{"compound": "amorphous-like RuO2 layer on Ru(0001) with 3.8 surface OH per nm² (modelling Ru's native oxide)", "system": "3-hexyne adsorbed, slab cell with a surface area of 1.57 nm²", "method": "rev-vdW-DF2//r2SCAN+rVV10", "remark": "not checked against measurements; its electronic state is in doubt; one patch of a glass that a learned potential made", "E_ads of the molecule (negative = bound) [eV]": -1.00}
{"compound": "Ru(0001) (clean surface)", "system": "(1-ethyl-1,4-cyclohexadiene)(ethylbenzene)ruthenium adsorbed on a full inhibitor layer of (dimethylamino)trimethylsilane (bound by SiMe3(NMe2) → SiC5H14N* + ½ H2; 1.9 per nm²), slab cell with a surface area of 1.57 nm²", "method": "r2SCAN+rVV10", "interatomic distance of the closest molecule–inhibitor hydrogen–hydrogen pair [Å]": 2.23}
{"compound": "amorphous TiO2 at an OH density of 4.1 nm⁻², with the O-Ru(C5H5)* product of RuCp2 + O-H* → O-Ru(C5H5)* + CpH", "system": "reaction Ru(C5H5)* + H2 → RuH* + CpH, slab cell with a surface area of 1.46 nm²", "method": "r2SCAN+rVV10", "remark": "not checked against measurements; a structure isn't fully relaxed; one patch of a glass that a learned potential made; the reference surface relaxed to a lower form", "overall energy change of reaction from isolated reactants to isolated products [eV]": 3.05}
{"compound": "α-cristobalite SiO2(101) with 4.9 Cl per nm²", "system": "reaction Cl* + Hf(MeCp)2Me(OMe) → OMe* + Hf(MeCp)2MeCl (Hf(MeCp)2Me(OMe) = methoxo(methyl)bis(methylcyclopentadienyl)hafnium), 1.63 nm² cell, gas at 10 Pa", "method": "transition-state theory on ωB97M-V//r2SCAN+rVV10", "remark": "r2SCAN+rVV10 missed its lab check on sticking probabilities; a higher saddle may lie on the way; an unconfirmed saddle; from a constrained structure, not a true saddle", "Arrhenius parameter Ea for the rate constant from the adsorbed state at 250 °C [eV]": 0.80, "log10 of the rate constant from the adsorbed state in s⁻¹ at 250 °C": 2.5, "log10 of the rate constant of the reverse reaction in s⁻¹ at 250 °C": -1.8, "log10 of the reactive sticking coefficient at 250 °C": -9.6}
{"compound": "amorphous HfO2 with 6.7 OH per 100 Å² of surface", "system": "reaction O-[C6H12BO2]* + Hf(NMe2)4 → O-Hf(NMe2)3* + [C6H12BO2]NMe2 (Hf(NMe2)4 = tetrakis(dimethylamido)hafnium) at a full inhibitor layer of pinacolborane (bound by HBpin + H* → BC6H12O2* + H2; 3.3 per nm²), A = 1.19 nm², P = 10 Pa", "method": "transition-state theory on optB88-vdW//r2SCAN+rVV10", "remark": "not checked against measurements; from a constrained structure, not a true saddle; one patch of a glass that a learned potential made; the final products' energy is unknown; with estimated vibrations", "log10 of net reaction events per site per second at 150 °C, disregarding competing reactions": -79.7, "log10 of net reaction events per site per second at 250 °C, disregarding competing reactions": -66.0, "log10 of net reaction events per site per second at 350 °C, disregarding competing reactions": -56.6}
{"compound": "bare TaN(100), cubic phase, distorted", "system": "(benzene)(1,3-cyclohexadiene)ruthenium adsorbed, A = 1.54 nm², P = 10 Pa", "method": "transition-state theory on optB88-vdW//r2SCAN+rVV10", "remark": "not checked against measurements; a structure isn't fully relaxed; crowded by its periodic images; its electronic state is in doubt; the adsorbed molecule has a nearly broken bond; the ideal slab's distortion is peculiar to this cell", "log10 of the equilibrium fractional coverage by the intact molecule at 250 °C, ignoring reactions": 0.0}
{"compound": "TiN(100) (clean surface)", "system": "reaction Mo(MeCp)(CO)2(NO) → O* + C8H7MoNO2* (Mo(MeCp)(CO)2(NO) = dicarbonyl(methylcyclopentadienyl)(nitrosyl)molybdenum) at a full inhibitor layer of aniline (bound by aniline → C6H6N* + ½ H2; 4.5 per nm²), less one molecule per cell,, slab cell with a surface area of 1.78 nm²", "method": "r2SCAN+rVV10", "TS bond length of the reacting N–O pair [Å]": 1.80, "TS bond length of the reacting N–Ti pair [Å]": 1.91, "TS bond length of the reacting O–Ti pair [Å]": 1.93}
{"compound": "amorphous Al2O3 with 7.2 OH per 100 Å² of surface", "system": "reaction O-[C6H12BO2]* + MoO2Cl2 → O-MoO2Cl* + [C6H12BO2]Cl at a full inhibitor layer of pinacolborane (bound by HBpin + H* → BC6H12O2* + H2; 2.7 per nm²), A = 1.11 nm², P = 10 Pa", "method": "transition-state theory on ωB97M-V//r2SCAN+rVV10", "remark": "not checked against measurements; an unconfirmed saddle; one patch of a glass that a learned potential made; the slab has a lower form; with estimated vibrations", "Arrhenius parameter Ea for the rate constant from the adsorbed state at 400 °C [eV]": 0.79, "log10 of the rate constant from the adsorbed state in s⁻¹ at 400 °C": 5.7, "log10 of the rate constant of the reverse reaction in s⁻¹ at 400 °C": 10.9, "log10 of the reactive sticking coefficient at 400 °C": -6.8}
{"compound": "Cu(111) (clean surface)", "system": "reaction [C4H3S]* + Ru(tmm)(CO)3 → [C4H3S]Ru(tmm)(CO)2* + CO (Ru(tmm)(CO)3 = tricarbonyl(trimethylenemethane)ruthenium) at a full inhibitor layer of thiophene (bound by thiophene → C4H3S* + ½ H2; 4.7 per nm²), slab cell with a surface area of 1.48 nm²", "method": "rev-vdW-DF2//r2SCAN+rVV10", "remark": "not checked against measurements; other bonds change too", "overall energy change of reaction from isolated reactants to isolated products [eV]": 1.72}
{"compound": "OH-covered wurtzite CoO(0001) (5.7 bridging OH/nm²) as a model for the native oxide on Co", "system": "reaction O-H* + Hf(NMe2)4 → O-Hf(NMe2)3* + HNMe2 (Hf(NMe2)4 = tetrakis(dimethylamido)hafnium) at a full inhibitor layer of (dimethylamino)trimethylsilane (bound by SiMe3(NMe2) + H* → SiC3H9* + C2H7N; 2.8 per nm²), less one molecule per cell,, A = 1.40 nm², P = 10 Pa", "method": "transition-state theory on optB88-vdW//r2SCAN+rVV10", "remark": "not checked against measurements; this method nearly closes the oxide's gap; with estimated vibrations", "log10 of net reaction events per site per second at 150 °C, disregarding competing reactions": -0.1, "log10 of net reaction events per site per second at 250 °C, disregarding competing reactions": -1.5, "log10 of net reaction events per site per second at 350 °C, disregarding competing reactions": -2.4}
{"compound": "hexagonal La2O3(0001) surface with a hydroxyl density of 10.0 OH/nm²", "system": "reaction [C6H6N]* + Ru(EtCp)2 → EtCp* + [C6H6N]Ru(EtCp) (Ru(EtCp)2 = bis(ethylcyclopentadienyl)ruthenium) at a full inhibitor layer of aniline (bound by aniline + OH* → C6H6N* + H2O; 3.3 per nm²), A = 1.20 nm², P = 10 Pa", "method": "transition-state theory on optB88-vdW//r2SCAN+rVV10", "remark": "not checked against measurements; from a constrained structure, not a true saddle; the final products' energy is unknown; the slab has a lower form; the surface has many forms, and lower ones may exist; with estimated vibrations", "log10 of net reaction events per site per second at 150 °C, disregarding competing reactions": -55.6, "log10 of net reaction events per site per second at 250 °C, disregarding competing reactions": -45.3, "log10 of net reaction events per site per second at 350 °C, disregarding competing reactions": -38.3}
{"compound": "amorphous WO3 with 4.1 OH per nm² (a model of tungsten's native oxide), carrying the product of O-H* + Ru(dmbd)(CO)3 → O-Ru(CO)3(dmbd·H)*", "system": "reaction Ru(CO)3(dmbd·H)* + H2 → RuH(CO)3* + dmbd·H2, 1.46 nm² cell", "method": "optB88-vdW//r2SCAN+rVV10", "remark": "not checked against measurements; a higher saddle may lie on the way; one patch of a glass that a learned potential made", "surface reaction barrier starting from the adsorbed state [eV]": 1.21, "ETS relative to the separated reactants [eV]": 1.06}